DFT results

NiPd5 (space group P4/mmm), (100) surface, ending in NiPd2 over 3 Pd
functional: r²SCAN
work function: 4.52 eV

Y5Pd4Si6 (space group Immm), (100) surface, ending in Y5Pd4Si6 over Y5Pd4Si6
functional: r²SCAN
work function: 3.85 eV

La2Ag2O2TeSe (space group P4mm), F-for-Te substitution
functional: r2SCAN with HSE06 band edges
remark: further charges may be stable
emission width at 300 K (electron capture at charge +1): 0.39 eV

TiS (space group P-6m2), S and Ti on each other's sites, charge: 0
functional: r²SCAN
remark: ends as another defect, in which an exchanged atom lies far from the site that it was given
energy to exchange two nearby atoms: 10.72 eV

GaAl4Sb5 (space group Imm2), (010) slab, terminated by GaSb over AlSb, from the bulk band edges
functional: HSE06
electron affinity: 3.49 eV

Sr2Sn (space group Pnma), (101) slab, terminated by Sr over Sn
functional: r²SCAN
outer atoms move out from slab middle (Sr): -0.10 Å

Ba3(BO3)P (space group P6_3/mmc), F-for-O substitution
functional: r2SCAN with HSE06 band edges
transition level above valence band (+1/-1): 1.92 eV
transition level below conduction band (+1/-1): 0.35 eV

Bi3B5O12 (space group Pnma), N-for-O substitution, 4c site (0.28, 0.25, 0.55)
functional: r2SCAN+rVV10 with HSE06 band edges
remark: further charges may be stable
unpaired electrons (charge +3): 0.00
unpaired electrons (charge +2): 1
unpaired electrons (charge +1): 0.00
unpaired electrons (charge -1): 0.00

PbxCd1−xSe (x = 0.743) (space group Fm-3m), disordered solid solution
functional: r2SCAN+rVV10
formation energy: -0.66 eV per atom

alpha-tin monosulfide, Sn antisite on the S site, at the defect's most favorable μ limit
functional: r2SCAN+rVV10 with HSE06 band edges
remark: further charges may be stable
formation energy with Fermi level at valence band top (charge +4): 0.69 eV
formation energy with Fermi level at valence band top (charge +3): 1.18 eV
formation energy with Fermi level at valence band top (charge +2): 1.17 eV
formation energy with Fermi level at valence band top (charge +1): 1.28 eV
formation energy with Fermi level at valence band top (charge 0): 1.52 eV
formation energy with Fermi level at valence band top (charge -1): 2.18 eV

zinc oxide, complex of a Zn-site vacancy and H in an interstitial position
functional: HSE06
remark: shallow levels aren't counted
highest stable charge: 1 e
lowest stable charge: -1 e

Ca9CdO10 (space group C2/m), Cd-site vacancy
functional: r2SCAN with HSE06 band edges
remark: further charges may be stable
unpaired electrons (charge -1): 1
unpaired electrons (charge -2): 0.00

Sr4HfO6 (space group R-3c), (11-20) surface, ending in 2 Sr over 2 O
functional: r²SCAN
surface energy: 0.86 J/m²

Zn2Sn2SbP3 (space group C2), (110) slab, terminated by P over Zn and, on the other side, terminated by Zn over P
functional: r2SCAN+rVV10
mean surface energy: 0.90 J/m²
mean tensile surface stress averaged over directions: 1.1 N/m

barium calcium tungstate (space group I4/m), K-for-Ba substitution
functional: HSE06
remark: further charges may be stable
transition level above valence band (+1/-1): 0.83 eV
transition level below conduction band (+1/-1): 3.50 eV

monoclinic gallium oxide, complex of a Be-for-Ga substitution and a N-for-O substitution
functional: HSE06
remark: Be_Ga–N_O(+6) has rearranged away from the named sites; the host may rearrange around Be_Ga–N_O(+6); Be_Ga–N_O(+6) may not be converged
binding energy (positive if they attract) (Fermi level at the host's own trapped hole's level): 2.60 eV

half-Heusler TaRuSb, electron self-trapping
functional: r²SCAN
remark: no self-trapped carrier was found
trapping energy: 0.00 eV

silicon diselenide (space group P2_1/c), As-for-Se substitution, 4e site (0.49, 0.19, 0.73)
functional: r2SCAN+rVV10 with HSE06 band edges
unpaired electrons (charge +1): 0.00
unpaired electrons (charge 0): 1
unpaired electrons (charge -1): 0.00

LiCuO (space group I4/mmm), Mg-for-Cu substitution, at the defect's most favorable μ limit
functional: r2SCAN with HSE06 band edges
formation energy with Fermi level at valence band top (charge +1): 1.67 eV
formation energy with Fermi level at valence band top (charge 0): 3.50 eV
formation energy with Fermi level at valence band top (charge -1): 6.00 eV

La6Ni6P17 (space group I-43m), (100) slab, terminated by 2 P over La4Ni4P
functional: r²SCAN
work function: 3.77 eV

K3BAs2 (space group C2/c), H in an interstitial position, at the defect's most favorable μ limit
functional: r2SCAN+rVV10 with HSE06 band edges
formation energy with Fermi level in mid gap: 1.24 eV

CoSc7Br12 (space group R-3)
functional: r2SCAN+rVV10
formation energy: -1.69 eV per atom

stibnite antimony trisulfide, Sn-for-Sb substitution, 4c site (0.35, 0.25, 0.96)
functional: r2SCAN+rVV10 with HSE06 band edges
remark: further charges may be stable
emission width at 300 K (electron capture at charge 0): 0.38 eV

Ba4In2Te2S5 (space group P4/mbm), (100) slab, terminated by Ba (out of BaS2) over Te, 2 S (out of BaS2) and Ba2In2S
functional: r2SCAN+rVV10
outer atoms move out from slab middle (Ba): -0.32 Å